Computed values

Calculations on CdHg3Sn4Se4 (P3m1) with PBEsol yield an enthalpy of mixing ΔH<sub>mix</sub> from the P3m1 end members HgSnSe and CdSnSe of 1.263 meV/atom.